Calculated properties

1. RhTaP (space group Pnma): r²SCAN single-crystal elastic constant C44 92.5 GPa, single-crystal elastic constant C55 78.8 GPa, single-crystal elastic constant C66 122 GPa
2. CrV₆Si (space group Pm3̄): r²SCAN single-crystal elastic constant C11 341 GPa, single-crystal elastic constant C12 109 GPa, single-crystal elastic constant C44 95.4 GPa
3. RuMo₃V₄ (space group Pmmm): r²SCAN single-crystal elastic constant C44 148 GPa, single-crystal elastic constant C55 70.5 GPa, single-crystal elastic constant C66 80.0 GPa
4. NiGeAs (space group Pmn21): r²SCAN single-crystal elastic constant C11 156 GPa, single-crystal elastic constant C12 111 GPa, single-crystal elastic constant C13 46.1 GPa, single-crystal elastic constant C22 236 GPa, single-crystal elastic constant C23 68.2 GPa, single-crystal elastic constant C33 287 GPa
5. Rh₂ZrMg₃ (space group Amm2): r²SCAN single-crystal elastic constant C11 154 GPa, single-crystal elastic constant C12 60.0 GPa, single-crystal elastic constant C13 67.0 GPa, single-crystal elastic constant C22 161 GPa, single-crystal elastic constant C23 63.2 GPa, single-crystal elastic constant C33 76.5 GPa
6. Pt₂NiSc (space group P4/mmm): r²SCAN single-crystal elastic constant C11 295 GPa, single-crystal elastic constant C12 146 GPa, single-crystal elastic constant C13 151 GPa, single-crystal elastic constant C33 292 GPa, single-crystal elastic constant C44 112 GPa, single-crystal elastic constant C66 134 GPa
7. ZnInAlTe2Se2 (space group P1): r2SCAN+rVV10 single-crystal elastic constant C24 -6.3 GPa, single-crystal elastic constant C25 0.6 GPa, single-crystal elastic constant C26 1.1 GPa, single-crystal elastic constant C34 -7.4 GPa, single-crystal elastic constant C35 -0.6 GPa, single-crystal elastic constant C36 -0.1 GPa
8. InAuGd (space group P6̄2m): r²SCAN single-crystal elastic constant C11 143 GPa, single-crystal elastic constant C12 47.8 GPa, single-crystal elastic constant C13 84.0 GPa, single-crystal elastic constant C33 100 GPa, single-crystal elastic constant C44 57.1 GPa
9. Pd₄Hf₃P₃ (space group Pnma): r²SCAN single-crystal elastic constant C44 88.9 GPa, single-crystal elastic constant C55 66.0 GPa, single-crystal elastic constant C66 97.6 GPa
10. C₁₂H₁₈NiO₄ (space group P1̄): r2SCAN+rVV10 single-crystal elastic constant C45 4.3 GPa, single-crystal elastic constant C46 4.5 GPa, single-crystal elastic constant C56 1.2 GPa
11. Hg₃NaCs₄F₁₂ (space group Im3̄m): r²SCAN single-crystal elastic constant C11 71.2 GPa, single-crystal elastic constant C12 32.7 GPa, single-crystal elastic constant C44 16.5 GPa
12. Al₄LaSr (space group F4̄3m): r²SCAN single-crystal elastic constant C11 123 GPa, single-crystal elastic constant C12 29.8 GPa, single-crystal elastic constant C44 42.4 GPa